We ran r²SCAN on Ce$_{\mathrm{In}}$ in monoclinic indium aluminum nitride (InAl$_{7}$N$_{8}$) (space group Cm) (an ordered alloy) and found that its number of unpaired spins in charge state +1 is 0.0, its number of unpaired spins in charge state 0 is 1 and its m$_{loc}$(Ce), q = 0, PAW-sphere projection is 0.82 μ_B.
We ran RPBE//rev-vdW-DF2 on bond cleavage in adsorbed SiClI$_{2}$ yielding SiClI* + I* on the Mo/Si termination of tetragonal MoSi$_{2}$(110) (remark: not checked against measurements) and found that its Δ$_{r}$E for separately adsorbed species is 0.01 eV.
We ran ωB97X-D3(BJ) on the activated complex in the gas-phase protolytic reaction between SiH$_{3}$N(CH$_{3}$)$_{2}$ and CH$_{3}$CH$_{2}$OH that yields SiH$_{3}$OCH$_{2}$CH$_{3}$ and HN(CH$_{3}$)$_{2}$ (singlet path) and found that its length of the developing hydrogen–nitrogen bond is 1.25 angstrom and its forming-bond H-N Mayer BO is 0.50.
We ran r²SCAN on an In atom (with a share of the trapped electrons; neighbours O at 2.15, 2.24 and 2.32 Å; nearest metal Ga at 2.67 Å; 4.01 Å from the defect) at interstitial H (charge -1; as a hydroxyl; nearest metals Ga at 2.4 Å, In at 2.7 Å, Ga at 2.8 Å, Ga at 3.0 Å and Ga at 3.0 Å) in amorphous indium gallium zinc oxide with an atomic ratio of In:Ga:Zn = 3:2:1 (remark: not checked against measurements; a learned potential made the glass; metals trap two of the electrons, and in HSE06 such forms are almost never as stable as charge +1; without the cell's charged background, about 0.2 eV higher per unit of positive charge; with the core hole its sign may differ) and found that its In 1s XPS binding energy shift (initial-state approximation) referenced to the mean of all In sites in the defect-free film is 0.18 eV and its initial-state In 1s core-level binding energy shift relative to the same atom in the defect-free structure is -0.21 eV.